Computed values

When self-trapped holes (a peroxide at charge +2) in amorphous In-Ga-Zn oxide (In:Ga:Zn = 1:1:2) (on atoms within a few Å of an O site at the top of the valence band, originally bonded to Zn at 1.95 Å, Zn at 2.02 Å, In at 2.12 Å, In at 2.35 Å, Fermi level at the conduction band minimum, against the perfect film) is calculated with HSE06 (relaxed in HSE06) (remark: a learned potential made the glass; not checked against measurements, and a related check on crystals missed; one site in one model), the defect formation energy E^f[X^q] for q = +2 is 3.41 eV.
When the band of the Ge-H stretch of GeH2 bonded to C and Si (the lower in wavenumber of 2 such; one mode per cell) at the reacting site after the step GeH3CH3(g) → GeH2CH3* + H* (at the two atoms of one dimer (bare Si and bare Si)) on bare Si(001) slab with the (2×1) reconstruction (slab model with a cell area of 2.4 nm²) is calculated with DFT (PBEsol) (remark: the product may have lower forms), the harmonic frequency ω is 2036 cm-1.
We ran r2SCAN molecular dynamics on the recoil ejection of Br from the surface of aluminum (110) (clean starting surface, added bromine coverage 2.2 nm⁻²) (T = 0 K, cell area A = 0.90 nm², outward recoil ⊥ surface, outermost Br bound to 1 surface Al) (remark: not checked against measurements) and found that its estimated outward translational kinetic energy of emitted BrAl far from the surface, given a recoil of 3.346 eV is 0.02 eV, its estimated outward translational kinetic energy of emitted BrAl far from the surface, given a recoil of 4.311 eV is 0.61 eV and its estimated outward translational kinetic energy of emitted BrAl far from the surface, given a recoil of 4.959 eV is 0.97 eV.
We ran DFT (r2SCAN) on an In atom (bonded to 5 O at 2.05 to 2.34 Å) in a-InGaZnO (In:Ga:Zn = 1:3:2) (no defects, quench #6) (remark: such values missed their lab check, which had only other elements; a learned potential made the glass) and found that its ¹¹⁵In NQCC (C_Q) is -247 MHz and its η (EFG) is 0.81.
We ran r2SCAN-D4//ωB97X-D3(BJ) on the gas-phase dissociative ionization e⁻ + TeMe(OtBu) → TeMe + OtBu⁺ (rearranged) + 2 e⁻ (remark: not checked against measurements) and found that its thermochemical threshold Eth(0 K) is 7.96 eV.
We ran DFT (r2SCAN) on C interstitial near the 4H-SiC(11-20)/nitrided SiO2 interface (0.1 Å into amorphous SiO2 from interface 2, bonded to 1 H + 1 N + 1 Si at charge +2 and to 1 O + 2 Si at charge -2) (remark: one site in one model; the defect moves or rebonds away from this site; the same calculation in HSE06 missed its lab check) and found that its effective electron correlation energy, U_eff, of the defect in charge state +1 is 0.16 eV.
We ran PBE0-D4//rev-vdW-DF2 on the sublimation 1/2 Mn2(C4H14NSi2)4(s) → MnC8H28N2Si4(g) (C4H14NSi2 has SMILES C[SiH](C)[N-][SiH](C)C) (molecular crystal, space group P-1, Z = 1 in the primitive cell) (remark: the same calculation in rev-vdW-DF2 missed its lab check on differences between like compounds; the crystal's bond lengths may be wrong, to judge by measurements) and found that its ΔH_sub(298 K) is 172.8 kJ/mol.
We ran BEEF-vdW on rev-vdW-DF2 geometries on an ordered monolayer of the carboxylic acid C12H22O2 (R-COOH → RCOO* + H*, R = undec-10-enyl, H* on a surface anion) on clean anatase TiO2(101) surface (coverage 5.17 molecules nm⁻², 2 per surface cell) (remark: this kind of calculation missed its lab check; such changes were mostly too negative) and found that its WF shift vs. uncoated substrate (flat-band vacuum-level step) is -0.31 eV.
When an ordered monolayer of the carboxylic acid C12H24O2 (R-COOH → RCOO* + H*, R = undecyl, H* on a surface anion) on bare w-ZnO(10-10) (coverage 4.47 molecules nm⁻², 3 per surface cell) is calculated with optB88-vdW on rev-vdW-DF2 geometries (remark: this kind of calculation missed its lab check; such changes were mostly too negative), the WF shift vs. uncoated substrate (flat-band vacuum-level step) is -0.58 eV.
When the reaction Mo(N(CH3)2)4* → Mo(CH3NCH2)(N(CH3)2)3* + H* on Mo(110) precovered with 14.3 Al per nm² (1.75 nm² cell) is calculated with r2SCAN+rVV10//rev-vdW-DF2 (remark: the same calculation in rev-vdW-DF2 missed its lab check on clean surfaces' barriers; the barrier may be too high, as the path starts above the reactants' lowest state; it binds differently on the clean surface), the transition-state energy relative to that on the clean surface, both referenced to the gas phase is 3.81 eV.
When an As dangling bond backed by one each of As, Ga and In, with a SH group added, near the interface of Al2O3 on As-terminated In0.5Ga0.5As(001) (depth 1.3 Å in In0.5Ga0.5As from interface 2, between its lower As-terminated (001) face and Al2O3) is calculated with hybrid DFT (HSE06) (remark: one site in one model; the passivant doesn't stay bonded at the defect; the defect moves or rebonds away from this site; its depth differs with its charge), the integrated spin density in charge state -1 is 1 Bohr magnetons and the largest local magnetic moment by Hirshfeld analysis, on As, charge state -1 is 0.65 Bohr magnetons.
When a single adatom of Os on a one-layer-thick MoTe2 sheet is calculated with HSE06//r2SCAN+rVV10 (remark: the same calculation in r2SCAN+rVV10 missed its lab check on barriers; the adatom is metastable, as it's lower once it enters or rearranges the surface), the hopping barrier along the easiest diffusion direction is 1.347 eV.
When Zn-doped polar orthorhombic ZrO2 (Pca2₁) with Zn on 3.12% of cation sites and charge-compensating vacancies on 1.56% of O sites ((001)-oriented film at -2% epitaxial strain, biaxial, one Zr31ZnO63 special quasirandom structure, uniform switching through the t-phase) is calculated with r2SCAN+rVV10, the volume per cation at the transition state is 32.96 Å3 and the computed Eg (at the transition state) is 4.14 eV.
We ran DFT (r2SCAN) on a Si-on-Al substitution in alpha-Al2O3 (R-3c) (μ_tot(q = +1) = 0 μB, μ_tot(q = 0) = 1 μB) (remark: one charge is never the lowest (negative U); from an extrapolated curve; such values missed their lab check) and found that its structural relaxation energy of the q = 0 state from the atomic positions of the q = +1 state is 2.09 eV and its mean number of phonons emitted (Huang–Rhys factor) on relaxing in charge state 0 from the charge +1 geometry is 41.
We ran DD-RSH-CAM on a Pb-on-Al substitution in ordered AlSb0.125As0.875 (F-43m) (ordered-alloy host, Wyckoff position 16e, coordinated by 4 As atoms (mean bond length 2.48 Å)) (remark: this method missed its lab check on levels) and found that its spectral width of the emission at T = 300 K (h⁺ capture, initial q = 0) is 0.25 eV.
We ran DFT (r2SCAN) on an O atom (bonded to 3 Ga; 3.90 Å from the defect) at interstitial H (charge +1; as a hydroxyl; nearest metals Ga at 2.4 Å, Zn at 2.4 Å, Ga at 2.7 Å, Ga at 2.7 Å and Zn at 2.9 Å) in amorphous ternary oxide containing gallium and zinc in a mole ratio of 1 to 1 (remark: such values missed their lab check; a learned potential made the glass; includes a lasting rearrangement of the glass) and found that its ¹⁷O quadrupole coupling C_Q (eQV_zz/h) is 5.52 MHz and its η (EFG) is 0.47.
When the etch step (*N)2(*NH)SiF + HF(g) → (*N)2SiF2···*NH2 (HF adding across the Si-N back bond (to *NH)) on amorphous Si3N4 with F and NH surface densities of 4.3 and 4.3 nm⁻², respectively (reacting Si with initial Si–F 1.59 Å and Si–N 1.69, 1.80 and 1.84 Å, 1.16 nm² supercell) is calculated with r2SCAN+rVV10 (remark: not checked against measurements; its edge-sharing tetrahedra may be unusually reactive; one patch of a glass that a learned potential made; one site of one small amorphous model; other bonds change too; the surface is metastable, as it has a lower form), the energy change on forming the product from the separated reactants is -2.92 eV.
When a surface O atom (bonded to Ga, and to Si of the adsorbate; 0.4 Å above the adsorbate-free surface's top heavy atom) beside the adsorbed product of the step O-SiHCl2* + H2O → O-SiHCl(OH)* + HCl (earlier: SiHCl3 binds at O-H and loses Cl as HCl) on OH-terminated amorphous InGaZnO4 (6.9 OH nm⁻²) (adsorbed at a surface density of 0.86 × 10¹⁴ per cm²) is calculated with PBEsol ΔSCF on r2SCAN+rVV10 geometries (remark: its lab check passed, but had no case like this; one small patch, and a learned potential made the glass; the surface is metastable, as it has a lower form; the product may have lower forms), the EB(O 1s) (adsorbate-free surface E_vac = 0, calibrated to one experimental line) is 536.12 eV and the oxygen 1s core-electron binding energy shift (ΔCEBE) from the same level in the substrate is 1.48 eV.
When an H atom (neighbours Zn at 1.74 Å (which has 3 O), In at 1.95 Å (4 O); nearest O at 2.56 and 2.77 Å) at an O vacancy holding one H (charge +1; as H on metal; the missing O was bonded to 2 In and 2 Zn; nearest metals Zn at 1.9 Å, In at 2.1 Å, In at 2.2 Å, Zn at 2.7 Å and Zn at 3.4 Å) in amorphous ternary oxide containing indium and zinc in a mole ratio of 1 to 2 is calculated with LAK on r2SCAN geometries (remark: such values missed their lab check, which had only other elements; a learned potential made the glass; includes a lasting rearrangement of the glass), the ²H C_Q is 0.045 MHz and the η (EFG) is 0.56.
When F-43m ZnTe containing 2.8×10²⁰ cm⁻³ of Cl_Te defects (1.56% of Te sites) (periodic dopant array, charge state q = 0, cell fixed to the undoped r2SCAN+rVV10 lattice, no SOC) is calculated with DFT (r2SCAN) (remark: the same calculation in HSE06 missed its lab check; the sampled k-points may miss some valleys), the optical m* for n-type carriers is 0.235 m_e and the unscreened Drude plasma energy is 1.28 eV.
When an O atom (bonded to 1 In and 2 Ga; 3.78 Å from the defect) at interstitial H (charge -1; as a hydroxyl; nearest metals Ga at 2.5 Å, In at 2.7 Å, In at 3.0 Å, Ga at 3.1 Å and Zn at 3.1 Å) in a-InGaZnO (In:Ga:Zn = 1:2:1) is calculated with DFT (r2SCAN) (remark: not checked against measurements; a learned potential made the glass; it may ionize in a larger cell; metals trap two of the electrons, and in HSE06 such forms are almost never as stable as charge +1; without the cell's charged background, about 0.2 eV higher per unit of positive charge; with the core hole its sign may differ), the ΔEB(O 1s, initial state) with respect to the pristine-film O average is 0.15 eV and the ΔEB(O 1s, initial state) with respect to the same site in the defect-free cell is 0.19 eV.
We ran detailed balance with unit sticking on optB88-vdW//rev-vdW-DF2 on CH3NCCH2 on η2-CuAl(001) with mixed Al/Cu termination (cell axes ordered b < c < a) (remark: the same calculation in rev-vdW-DF2 missed its lab check on binding energies) and found that its log10 k_des(200 °C) in s⁻¹ is -11.1, its log10 k_des(300 °C) in s⁻¹ is -5.9 and its log10 k_des(400 °C) in s⁻¹ is -2.2.
We ran r2SCAN+rVV10 on Y,V-codoped polar orthorhombic ZrO2 (Pca2₁) with 3.12% Y and 3.12% V on the cation sites (stress-free, single Zr30YVO64 special quasirandom structure, collective polarization reversal through the Pbcm intermediate with oxygen crossing the cation planes) (remark: this method missed its lab check; real films switch at far lower fields) and found that its intrinsic Ec from the steepest slope of the path (forward) is 12.3 MV/cm and its backward intrinsic coercive field (maximum-slope estimate from the switching path) is 11.8 MV/cm.
When an isolated Rh atom dissolved in a-SiO2 (OH:Si = 1:6) (defect charge 0, energetically preferred site of each cell, arithmetic mean over cells) is calculated with DFT (r2SCAN) (remark: the glass is a bond-switching model), the Rh Bader charge is 0.70 e and the total spin moment of the cell is 1 Bohr magnetons.